Computed values

According to HSE06 hybrid DFT, KIn₂ClBr₂ (I4/mmm) has a lowest zone-center optical phonon frequency (negative if imaginary) of 16.77 cm⁻¹. At the r2SCAN meta-GGA level, Zr₃B₄ (Immm) shows a lowest zone-center optical phonon frequency (negative if imaginary) of 193.0 cm⁻¹. At the optB88-vdW level, Ti2WIn (P4/mmm) shows a lowest zone-center optical phonon frequency (negative if imaginary) of 113.8 cm⁻¹. According to r2SCAN meta-GGA, SrZnSi (P6₃/mmc) has a lowest zone-center optical phonon frequency (negative if imaginary) of 89.04 cm⁻¹. At the r2SCAN meta-GGA level, CuHgTlTe₃ (Cm) shows a lowest zone-center optical phonon frequency (negative if imaginary) of 25.04 cm⁻¹, an orientation-averaged phonon thermal conductivity at 300 K of 1.698 W/m-K and a lattice thermal conductivity (κxx + κyy + κzz)/3 at 300 K with one isotope per element of 1.703 W/m-K. According to DFT (PBEsol), NaLaIn2Br6 (R3) has a lowest zone-center optical phonon frequency (negative if imaginary) of 34.95 cm⁻¹, a mean electronic dielectric constant ε∞ of 3.995, a direction-averaged n(0) of 1.999 and a signed birefringence (nε − nω) of -0.044. According to r2SCAN meta-GGA, V5Al (Cmmm) (at 5 GPa) has a lowest zone-center optical phonon frequency (negative if imaginary) of 155.2 cm⁻¹. According to WC, Li4Cl3Br (Pm-3m) (+1.2% biaxial strain in the (001) plane) has a lowest zone-center optical phonon frequency (negative if imaginary) of 90.66 cm⁻¹. According to DFT (PBEsol), TaNbSn (I4mm) has a lowest zone-center optical phonon frequency (negative if imaginary) of 152.5 cm⁻¹, a phonon-induced electrical resistivity parallel to the basal plane at 300 K of 23.98 uOhm cm, a ρph(300 K) along c of 18.59 uOhm cm, an EPC constant λ of 0.307 and a 300 K electron mean free path of 7.818 nm. According to SevenNet-l3i5 (machine-learned potential), CaRhAl₅ (P4/mmm) has a lowest zone-center optical phonon frequency (negative if imaginary) of 99.69 cm⁻¹. At the PET-OMat-S (machine-learned potential) level, MnPd5 (P-62m) (+4.5% shear strain between [1-100] and [11-20]) (remark: not the ground state) shows a lowest zone-center optical phonon frequency (negative if imaginary) of 86.44 cm⁻¹. At the LC-ωPBE level, MgZn₃S₄ (C2/m) shows a lowest zone-center optical phonon frequency (negative if imaginary) of -50.96 cm⁻¹. According to PET-OMAD-S (machine-learned potential), BeGaAlSe₄ (I4̄) (under biaxial strain of +1.6% in the (001) plane, other dimensions fixed) has a lowest zone-center optical phonon frequency (negative if imaginary) of 88.91 cm⁻¹. According to r2SCAN+rVV10, tetradymite (Bi₂Te₂S) (under uniaxial strain of -3% in the [112̄0] direction) has a lowest zone-center optical phonon frequency (negative if imaginary) of 35.84 cm⁻¹. According to r2SCAN meta-GGA, rhombohedral Al4C3 (R-3m) (-2% biaxial strain in the (10-10) plane) has a lowest zone-center optical phonon frequency (negative if imaginary) of 177.8 cm⁻¹, an orientation-averaged phonon thermal conductivity at 300 K of 32.93 W/m-K, a lattice thermal conductivity perpendicular to the c axis at 300 K of 33.54 W/m-K, a phonon thermal conductivity along the c-axis at 300 K of 31.70 W/m-K and a lattice thermal conductivity (κxx + κyy + κzz)/3 at 300 K with one isotope per element of 32.98 W/m-K. According to HSE06 hybrid DFT, ZrAl3-type Pd₃In (I4/mmm) (biaxial ε∥ = +1%, (100) plane) has a lowest zone-center optical phonon frequency (negative if imaginary) of 94.19 cm⁻¹. At the r2SCAN meta-GGA level, V₃W₅ (Im3̄m) (biaxial ε∥ = -0.75%, (110) plane) shows a lowest zone-center optical phonon frequency (negative if imaginary) of 151.6 cm⁻¹. According to DFT-LDA, germanium monosulfide (Pmn2₁) (remark: doubtful) has a lowest zone-center optical phonon frequency (negative if imaginary) of -34.78 cm⁻¹. According to DFT (PBEsol), Li₂NaAuO (P4/mmm) has a lowest zone-center optical phonon frequency (negative if imaginary) of 54.48 cm⁻¹. According to rVV10, H₃SBr (R3m) (under uniaxial strain of +3% in the [11̄00] direction, other dimensions fixed) has a lowest zone-center optical phonon frequency (negative if imaginary) of 103.8 cm⁻¹. At the r2SCAN meta-GGA level, Cd3HgSTe3 (R3m) shows a lowest zone-center optical phonon frequency (negative if imaginary) of 19.31 cm⁻¹, an orientation-averaged phonon thermal conductivity at 300 K of 1.374 W/m-K, a lattice thermal conductivity perpendicular to the c axis at 300 K of 1.533 W/m-K and a lattice thermal conductivity (κxx + κyy + κzz)/3 at 300 K with one isotope per element of 1.383 W/m-K. According to DFT (PBEsol), Cd₅S₃SeTe (R3m) has a lowest zone-center optical phonon frequency (negative if imaginary) of 21.93 cm⁻¹. According to EAM (force field), CoMoCu (P4/nmm) has a lowest zone-center optical phonon frequency (negative if imaginary) of 111.6 cm⁻¹. At the r2SCAN meta-GGA level, AlN (F-43m) (+1.2% shear strain between [001] and [110]) shows a lowest zone-center optical phonon frequency (negative if imaginary) of 659.1 cm⁻¹. At the SevenNet-l3i5 (machine-learned potential) level, Mg₃In₂O₆ (R3m) shows a lowest zone-center optical phonon frequency (negative if imaginary) of 56.76 cm⁻¹. At the DFT (PBEsol) level, SrYCuSe₃ (Cmcm) shows a lowest zone-center optical phonon frequency (negative if imaginary) of 44.58 cm⁻¹. According to PET-OMat-S (machine-learned potential), PdAuIn₂ (P4/mmm) has a lowest zone-center optical phonon frequency (negative if imaginary) of 46.01 cm⁻¹. At the r2SCAN meta-GGA level, chalcopyrite cadmium silicon arsenide (+3% [110]/[001] shear strain) shows a lowest zone-center optical phonon frequency (negative if imaginary) of 50.93 cm⁻¹. According to DFT (PBEsol), Zn₃InGaO₆ (R3m) has a lowest zone-center optical phonon frequency (negative if imaginary) of 52.77 cm⁻¹. At the DFT-LDA level, NiCo3 (Pm-3m) shows a lowest zone-center optical phonon frequency (negative if imaginary) of 191.2 cm⁻¹. According to DFT (PBEsol), SrAuAs (P6̄m2) (at the lattice parameters of SrAuP) has a lowest zone-center optical phonon frequency (negative if imaginary) of 45.12 cm⁻¹. According to DFT (PBEsol), VWGe₂Si₂ (C2/m) has a lowest zone-center optical phonon frequency (negative if imaginary) of 164.6 cm⁻¹, an EPC constant λ of 0.193 and a 300 K electron mean free path of 11.04 nm.